EtI adsorbed on amorphous SiO2 with 4.1 OH per nm², 0.69 intact molecules per nm² by r2SCAN+rVV10 (remark: this method missed its lab check; one small patch, and a learned potential made the glass; the surface is metastable, as it has a lower form) -> ΔE_ads (negative means binding) -0.75 eV
Pbcn-phase HfO₂ supercell with 3.12 Gd and 3.12 Sc substituents per 100 cation sites and 1.56 charge-compensating vacancies per 100 O sites, σ = 0, single SQS configuration, Hf₃₀GdScO₆₃ by r2SCAN+rVV10 -> effective number of nearest neighbors of Gd 5.2, mean bond distance of Gd to its bonded neighbours 2.266 Å, effective number of nearest neighbors of Hf 5.8, mean bond distance of Hf to its bonded neighbours 2.078 Å, effective number of nearest neighbors of Sc 5.8, mean bond distance of Sc to its bonded neighbours 2.120 Å
gaseous Sr(OH), name: hydroxostrontium by CCSD(T)//ωB97X-D3(BJ) (remark: not checked against measurements) -> VIE 5.17 eV, adiabatic IP 5.11 eV, vertical electron affinity (VEA) 0.83 eV, adiabatic electron affinity (AEA) 0.86 eV, vertical detachment energy (VDE) of the anion 0.88 eV
the gas-phase dissociative ionization e⁻ + CF2Br2 → CF2Br⁺ + Br + 2 e⁻ by ωB97M-V//ωB97X-D3(BJ) -> reaction threshold energy from thermochemistry at 0 K 10.97 eV
gaseous AsF3, name: arsenic trifluoride by B2GP-PLYP-D3(BJ)//ωB97X-D3(BJ) (remark: not checked against measurements) -> adiabatic IP 12.30 eV, adiabatic electron affinity (AEA) 0.63 eV, vertical detachment energy (VDE) of the anion 2.87 eV
ZrGe2 (Cmcm), r2SCAN structure, axes c < a < b by r2SCAN + SOC + Boltzmann transport with a constant mean free path (remark: the same calculation in r2SCAN missed its lab check; so anisotropic that a polycrystal's value can lie far from the mean) -> ordinary low-field Hall coefficient R_H for B ∥ a at 295 K (negative for electrons) -31.8 ×10⁻¹⁰ m³/C, 295 K ordinary Hall coeff. (low field, B along b, − for electrons, + for holes) -6.62 ×10⁻¹⁰ m³/C, low-field ordinary R_H (295 K, H ∥ c) -31.2 ×10⁻¹⁰ m³/C, orientationally averaged weak-field ordinary Hall coefficient at 295 K -23.2 ×10⁻¹⁰ m³/C
bare W(110), reaction AcOH → C2H3O2* + H* (by C-H scission; AcOH = acetic acid), 1.13 nm² cell by r2SCAN+rVV10 (remark: this method missed its lab check on barriers; the adsorbed molecule has a nearly broken bond) -> activation energy from the adsorbed state 0.83 eV
gaseous VEtCl3, name: trichloro(ethyl)vanadium by ωB97X-D3(BJ) -> widest Cl–V–Cl angle 117 degrees
w-Zn₀.₆₇Mg₀.₃₃O with 8.33% In and 4.17% compensating vacancies on the cation sublattice, single-domain, fully relaxed Zn₂₆Mg₁₆In₄O₄₈ supercell, one special quasi-random structure by PBEsol (remark: not checked against measurements) -> stress-form piezoelectric constant (e33) 2.32 C m⁻², stress-form piezoelectric constant (e31) -0.48 C m⁻², stress-form piezoelectric constant (e15) -0.36 C m⁻², e31,f -2.52 C m⁻²
S adatom on free-standing monolayer GaS by dielectric-dependent range-separated hybrid r2SCAN (remark: the defect holds the carrier little better than the perfect sheet does; the same atoms are lower as another defect; such values missed their lab check) -> E(-/2-) - E_VBM 4.34 eV, E_CBM - E(-/2-) -0.05 eV, CTL (-1/-2) w.r.t. vacuum -3.00 eV
clean InP(001)-(2×4) with surface heterodimers, neutral Ga atom on In's site, surface cell area 2.77 nm² by ωB97M-V//r2SCAN+rVV10 (remark: r2SCAN+rVV10 missed its lab check) -> segregation energy from the 6th layer to the outermost layer, negative when segregation is favoured 0.31 eV, segregation energy from the sixth atomic layer to the second atomic layer (a fourfold site next to one cation) (negative if favourable) 0.16 eV, segregation energy from the sixth atomic layer to the second atomic layer (a fourfold site next to two cations) (negative if favourable) 0.26 eV, segregation energy from the sixth atomic layer to the second atomic layer (a threefold site next to one cation) (negative if favourable) 0.18 eV, fourth-layer segregation energy, referenced to the sixth layer, negative if favourable -0.08 eV
gas-phase dissociative electron attachment e⁻ + Si(O)Me2 → Si(O)Me⁻ + CH3 by CCSD(T)//ωB97X-D3(BJ) (remark: not checked against measurements) -> reaction threshold energy from thermochemistry at 0 K 1.67 eV
coherent epitaxial Hf layer on the clean TiN(111) surface with Ti as the outermost substrate layer by RPBE (remark: the same calculation in r2SCAN+rVV10 missed its lab check on wetting; the slab's magnetism may be an artefact) -> per-atom energy of deposited monolayer 1 relative to the unstrained bulk metal (negative if the film wets the substrate) 0.00 eV, energy change per atom on transferring metal from its unstrained bulk to monolayer 2 0.22 eV, energy change per atom on transferring metal from its unstrained bulk to monolayer 3 0.22 eV, change in surface energy on adding the first monolayer, relative to the bulk metal 0.00 J m-2, energy released per atom on forming the first monolayer from free gas-phase atoms (positive if exothermic) 5.89 eV
CH₂* → CH* + H* step on an Ir(111) surface pre-dosed with 7.8 CH per nm², 1.03 nm² surface supercell by r2SCAN+rVV10//rev-vdW-DF2 (remark: the same calculation in rev-vdW-DF2 missed its lab check on clean surfaces' barriers) -> forward activation barrier from the adsorbed reactant 0.21 eV, reverse barrier referenced to the products adsorbed separately 0.54 eV
amorphous Al₂O₃ with a surface OH density of 7.2 nm⁻², Si atom (bonded to H and 3 Cl, and to O of the surface) of intact adsorbed SiHCl3, adsorbed at an areal density of 0.90/nm² by r2SCAN+rVV10 (remark: one small patch, and a learned potential made the glass; the surface is metastable, as it has a lower form; at best metastable, as a reacted form is lower; a bond of the surface opens) -> silicon–hydrogen bond length 1.47 Å, length of the shortest silicon–chlorine bond 2.06 Å, largest bonded Si–Cl distance 2.28 Å, Si(adsorbate)-O(surface) bond distance 1.85 Å, vertical offset Δz from the highest non-H atom of the pre-adsorption surface 0.2 Å
amorphous hydrogenated silicon carbide (a-SiC:H) containing 42 at.% hydrogen (Si₄₀C₄₄H₆₀ model), one NO molecule, most stable site in a single supercell, center 2.18 Å from the nearest unperturbed host atom, shortest guest–host distance d(O–H) = 1.96 Å by r2SCAN+rVV10 (remark: not checked against measurements; the glass is a bond-switching model; the search can miss sites where the gas takes an electron or reacts) -> gas insertion energy E_ins (w.r.t. the free gas, negative for binding) -0.03 eV, ΔZPE of dissolution 0.05 eV
[VOCl₂(OH)(H₂O)]⁻ anion in water, trigonal bipyramidal, doublet by B3LYP-D4/C-PCM with 12 explicit outer waters -> V–Cl bond length (avg.) 2.401 Å, average V=O bond length 1.592 Å, average V–O distance to the hydroxo ligands 1.902 Å, mean bond length ⟨V–O_w⟩ 2.043 Å, number of H-bonds donated to outer-shell waters 3, H-bond count with outer waters (solute as acceptor) 5
MoSi₂(112) (tetragonal, Si termination) with Zr on one top-plane Si site by rev-vdW-DF2 -> vertical position of Zr above the clean surface's outermost atoms 0.33 Å, Zr offset from the lattice site 0.39 Å, shortest Zr–Mo distance 2.64 Å, shortest Zr–Si distance 2.74 Å, Bader charge of the zirconium atom 1.18 e, maximum host-atom displacement Δr_max 0.17 Å
transition structure for CoH(CH₂CHCH₂)(SiH₃)(CO)₂ formation from Co(CH₂CHCH₂)(CO)₂ and SiH₄ by gas-phase oxidative addition, singlet-state reaction by ωB97X-D3(BJ) -> unsigned imaginary frequency ν_i 130 cm-1, sum of Hirshfeld atomic charges Σq over the fragment from reactant 1 0.07 e
gaseous CuCl(PF3), name: chloro(trifluorophosphine)copper by ωB97M-V//ωB97X-D3(BJ) -> P 3p character of the excess-electron orbital in the relaxed anion 62 %, F 2p character of the excess-electron orbital in the relaxed anion 22 %, P 3s character of the excess-electron orbital in the relaxed anion 5 %, rms radius of the anion orbital holding the extra electron after geometry relaxation 1.7 Å
w-AlN:Er with Er at 50% of cation sites, single-domain, fully relaxed Al₂₄Er₂₄N₄₈ supercell, one special quasi-random structure by r2SCAN (remark: not checked against measurements) -> elastic tensor component C11 219 GPa, elastic tensor component C12 128 GPa, elastic tensor component C13 119 GPa, elastic tensor component C33 176 GPa, elastic tensor component C44 80 GPa
amorphous phase of In-Ga-Zn-O with 1:2:1 cation stoichiometry, O atom (neighbours Ga at 1.89 Å (which has 4 O), Zn at 1.97 Å (4 O), Zn at 2.06 Å (4 O), In at 2.15 Å (5 O)), quenched structure 2, no defects by LAK ΔSCF on r2SCAN geometries (remark: not checked against measurements; a learned potential made the glass) -> O 1s core-level shift (CLS) from the mean O binding energy in the pristine film 0.63 eV
a free-standing (001) film of 6 cation layers cut from tetragonal (P42/nmc) Hf0.5Zr0.5O2, indexed on a 3.6 × 3.6 × 5.2 Å cell, Hf and Zr in alternate planes, 2×1 cell, bare by PBEsol on r2SCAN+rVV10 geometries (remark: not checked against measurements) -> E_rel of the parent crystal (reference: bulk monoclinic P21/c) 106.7 meV per cation
amorphous In-Ga-Zn oxide (In:Ga:Zn = 2:2:1), O atom (bonded to 2 In and 1 Ga; 3.04 Å from the defect) at interstitial H (charge -1; as H on metal; nearest metals In at 2.0 Å, Ga at 2.1 Å, In at 2.2 Å, Ga at 2.6 Å and Ga at 3.0 Å) by r2SCAN (remark: such values missed their lab check; a learned potential made the glass; usually not the lowest form at this charge) -> electric quadrupole coupling constant C_Q of the O-17 nucleus 5.44 MHz, quadrupole asymmetry parameter η 0.56
cubic Laves phase Al₂Y, r²SCAN geometry by LAK -> average Fermi velocity 5.35 ×10⁵ m/s
NbI₄ adsorbed on the (10-12) facet of NbSi₂ with Si as the terminating layer by detailed balance with unit sticking on RPBE//rev-vdW-DF2 (remark: the same calculation in rev-vdW-DF2 missed its lab check on binding energies; the surface itself rearranges) -> log10 of the rate constant for desorption in s⁻¹ at 200 °C -2.9, log10 of the rate constant for desorption in s⁻¹ at 300 °C 0.8, log10 of the rate constant for desorption in s⁻¹ at 400 °C 3.4
gaseous Fe(C4H6)(CO)2⁻, doublet, anion of: (butadiene)dicarbonyliron by ωB97X-D3(BJ) -> lowest spin population on any one carbonyl ligand from Hirshfeld analysis -0.11, highest Hirshfeld spin population on one carbonyl ligand -0.10
CF₃CF⁺ formation from gaseous C₂F₅⁺ by neutral loss of F, parent molecule: pentafluoroethyl radical by ωB97M-V//ωB97X-D3(BJ) (remark: not checked against measurements) -> ΔE of dissociation at 0 K 5.95 eV
Si(100)-(2×1), with one NH2 and one H on each dimer, and every NH2 on the same side of the row, etch step (*Si)2(*SiH)Si(NH2) + HF(g) + HF(g) → (*Si)2(*SiH)SiF + HF(g) + NH3(g) (HF replacing NH2, with a second HF as the proton's relay), 1.18 nm² cell by r2SCAN+rVV10 (remark: the saddle covers only a later part of the step) -> change Δp in the outward component of the cell's electric dipole moment from the starting surface to the activated complex -0.26 e Å, Hirshfeld charge on the reacting Si atom at the transition state 0.18 e, Hirshfeld charge on the reacting N atom at the transition state -0.23 e
the gas-phase dissociative electron attachment e⁻ + CHF2CHF → C2HF3⁻ + H, parent molecule: 1,2,2-trifluoroethyl radical by PBE0-D3(BJ)//ωB97X-D3(BJ) (remark: not checked against measurements) -> reaction threshold energy from thermochemistry at 0 K 2.45 eV
diamond (C), Mg_C center, charge +1, spin 3/2, about Td symmetry, nucleus: Mg with 12 C at 1.87 to 2.56 Å, part of the defect, 1.87 Å from the atom with the most spin by r2SCAN on HSE06 geometries -> C_Q(²⁵Mg) 0.00 MHz, atomic spin population (Voronoi partitioning) 0.183 electrons
RuCp2 adsorbed on bare bixbyite In2O3(111), 0.56 intact molecules per nm² by HSE06-D3//r2SCAN+rVV10 (remark: not checked against measurements) -> ΔE_ads (negative means binding) -1.17 eV